Computed values

[r²SCAN+rVV10] Sc3Ir2Ni (No. 164): N(E) within ~0.4 eV of E_F = 0.464 states/eV per atom
[r2SCAN] Hf2CuAs4 (P-4m2), neutral Cu vacancy, 28-atom cell: N(E) within ~0.4 eV of E_F = 0.221 states/eV per atom
[HISS] AgSnF6 (No. 2): N(E) within ~0.4 eV of E_F = 0.328 states/eV per atom
[WC] InGa4P3NSb (No. 8): N(E) within ~0.4 eV of E_F = 0.119 states/eV per atom